We ran r²SCAN + T-matrix and Boltzmann transport on B on C's site in C (Fd-3m) (neutral, 1 unpaired electron, 1e20 defects/cm³) (remark: this method missed its lab check; leaves out scattering by the defect's spin or reorientation; the change in the bonds probably reaches beyond the atoms calculated; rough, as its electronic state depends on the k-points; the force constants are rough; sensitive to a small gap between the defect's levels) and found that its reduction of the lattice thermal conductivity at 300 K is 45 % and its added thermal resistivity at 300 K is 0.34 m K/kW.

When near-interfacial H_i defect in an a-SiO2/a-InGaZnO4 stack (depth 1.5 Å from interface 1 into amorphous SiO2, bonded to 1 O (charge +1), to 1 In + 1 Zn (charge -1), EF at VBM(a-InGaZnO4), relative to gas-phase H2 molecules) is calculated with r²SCAN (remark: one site in one model; not checked against measurements), the formation energy (charge +1) is -3.07 eV.